[transition-state theory on rev-vdW-DF2//r2SCAN+rVV10] non-crystalline SiO2 with 4.1 surface OH groups per square nanometer, reaction [C6H4N3]* + MoCl5 → Cl* + [C6H4N3]MoCl4 at a full inhibitor layer of benzotriazole (bound by benzotriazole + OH* → C6H4N3* + H2O; 2.1 per nm²), less one molecule per cell,, 1.45 nm² cell, gas at 10 Pa (remark: not checked against measurements; from a constrained structure, not a true saddle; one patch of a glass that a learned potential made; the reference layer relaxed to a lower form; the slab has a lower form; with estimated vibrations): log10 of the rate constant from the adsorbed state in s⁻¹ at 400 °C = -0.4